Computed values

With DD-RSH-CAM, we obtain for a Ni_Ca center in fluorite calcium difluoride (remark: this charge state isn't settled) a distance from the Ni atom to its nearest neighbour, F (charge 0) of 2.11 Å, a displacement of the Ni atom from the lattice site (charge 0) of 0.00 Å, a distance from the Ni atom to its nearest neighbour, F (charge -1) of 2.02 Å, a displacement of the Ni atom from the lattice site (charge -1) of 1.06 Å, a distance from the Ni atom to its nearest neighbour, F (charge -3) of 2.19 Å and a displacement of the Ni atom from the lattice site (charge -3) of 1.05 Å.
With hybrid DFT (HSE06), we obtain for a Cu_Ga center in wurtzite gallium mononitride (P63mc, no. 186) (charge state -1, 1 unpaired electron) an on-site force constant of Cu (softest direction) of 7.7 eV/Å², an on-site force constant of Cu (intermediate direction) of 8.1 eV/Å² and an on-site force constant of Cu (stiffest direction) of 13.3 eV/Å².
With r2SCAN+rVV10 with HSE06 band edges, we obtain for Ba on Mo's site in 2H-MoS2 (P63/mmc) (remark: not converged with the cell's size) a transition level above valence band (0/-1) of 0.35 eV and a transition level below conduction band (0/-1) of 1.12 eV.
With ωB97X-D3(BJ), we obtain for gaseous Rh(NMe2)⁻ (doublet, anion of: (dimethylamido)rhodium) a Rh-N distance of 1.984 Å.